Calculated properties

HSE06 (partly with r2SCAN force constants) + T-matrix and Boltzmann transport predicts that substitutional Ni (Ni_C) in cubic diamond (carbon) (defect charge -1, spin moment 3 μB, concentration 1·10²⁰ cm⁻³, neglecting scattering by free electrons and holes) (remark: the same calculation in r2SCAN missed its lab check on dopants that give free carriers; leaves out scattering by the defect's spin or reorientation; from a small supercell, whose images affect the defect strongly) has a lattice thermal conductivity at 200 K of 1130 W/(m K), a lattice thermal conductivity at 400 K of 569 W/(m K) and a lattice thermal conductivity at 600 K of 483 W/(m K).

r2SCAN + T-matrix and Boltzmann transport predicts that Er on Si's site in beta-Si3N4 (P63/m) (charge -1, no free-carrier scattering, 1e20 defects/cm³, averaged over directions) (remark: this method missed its lab check on dopants that give free carriers; the defect's scattering is probably a little low; this method makes the pure crystal's conductivity far too high) has a lattice thermal conductivity at 200 K of 58.6 W/(m K), a lattice thermal conductivity at 400 K of 42.7 W/(m K) and a lattice thermal conductivity at 600 K of 33.8 W/(m K).

PBEsol (partly with r2SCAN force constants) + T-matrix and Boltzmann transport gives Si substituting for N (Si_N) in boron nitride (BN) (F-43m) (defect charge +2, spin moment 3 μB, concentration 1·10²⁰ cm⁻³, neglecting scattering by free electrons and holes) (remark: the same calculation in r2SCAN missed its lab check on dopants that give free carriers; the defect's scattering is probably a little low; leaves out scattering by the defect's spin or reorientation; from a small supercell, whose images affect the defect strongly) a lattice thermal conductivity at 200 K of 820 W/(m K), a lattice thermal conductivity at 400 K of 328 W/(m K) and a lattice thermal conductivity at 600 K of 259 W/(m K).

PBEsol (partly with r2SCAN force constants) + T-matrix and Boltzmann transport gives F on N's site in wurtzite InN (P63mc) (charge +2, no free-carrier scattering, 1e20 defects/cm³, averaged over directions) (remark: the same calculation in r2SCAN missed its lab check on dopants that give free carriers; the defect's scattering is probably a little low; the host's gap nearly or wholly closes in this functional) a lattice thermal conductivity at 200 K of 75.1 W/(m K), a lattice thermal conductivity at 400 K of 40.9 W/(m K) and a lattice thermal conductivity at 600 K of 28.8 W/(m K).

HSE06 (partly with r2SCAN force constants) + T-matrix and Boltzmann transport gives Y on C's site in 4H-SiC (P63mc) (4H polytype, quasi-cubic (k) C site, charge +3, Y relaxed off the site, like an interstitial beside a vacancy, no free-carrier scattering, 1e20 defects/cm³, averaged over directions) (remark: the same calculation in r2SCAN missed its lab check on dopants that give free carriers; the defect's scattering is probably a little low; from a small supercell, whose images affect the defect strongly) a lattice thermal conductivity at 200 K of 209 W/(m K), a lattice thermal conductivity at 400 K of 99.8 W/(m K) and a lattice thermal conductivity at 600 K of 71.6 W/(m K).

HSE06 (partly with r2SCAN force constants) + T-matrix and Boltzmann transport gives P on Hf's site in monoclinic HfO2 (P21/c) (charge -1, P relaxed off the site, no free-carrier scattering, 1e20 defects/cm³, averaged over directions) (remark: the same calculation in r2SCAN missed its lab check on dopants that give free carriers; the defect's scattering is probably a little low; the host's anharmonic force constants fit less well than usual) a lattice thermal conductivity at 200 K of 16.2 W/(m K), a lattice thermal conductivity at 400 K of 8.39 W/(m K) and a lattice thermal conductivity at 600 K of 5.86 W/(m K).

PBEsol (partly with r2SCAN force constants) + T-matrix and Boltzmann transport predicts that Mg on Ge's site in zinc-blende GeSi (F-43m) (ordered model, neutral, 2 unpaired electrons, 1e20 defects/cm³) (remark: the same calculation in r2SCAN missed its lab check; leaves out scattering by the defect's spin or reorientation; the change in the bonds probably reaches beyond the atoms calculated; rough, as its electronic state depends on the k-points; the real, disordered material conducts heat much less well) has a lattice thermal conductivity at 200 K of 53.1 W/(m K), a lattice thermal conductivity at 400 K of 31.7 W/(m K) and a lattice thermal conductivity at 600 K of 23.6 W/(m K).

r2SCAN + T-matrix and Boltzmann transport gives the Si interstitial (Si_i) in cubic boron arsenide (F-43m) (net charge +2 per defect, number density 1 x 10^20/cm^3, scattering by free charge carriers excluded) (remark: this method missed its lab check on dopants that give free carriers) a lattice thermal conductivity at 200 K of 201 W/(m K), a lattice thermal conductivity at 400 K of 107 W/(m K) and a lattice thermal conductivity at 600 K of 81.0 W/(m K).